Crystal	Case	Theory	C$_{Q}$(⁶⁹Ga) [MHz]	Spin density integrated over the atom's Voronoi cell [electrons]
hexagonal gallium nitride	N-site Sb, charge +1, spin 1/2, about C1 symmetry, nucleus: Ga with 3 N at 1.91 to 1.94 Å and 1 Sb at 2.42 Å, 2.42 Å from the atom with the most spin	DD-PBE0 on HSE06 geometries	24.0	0.030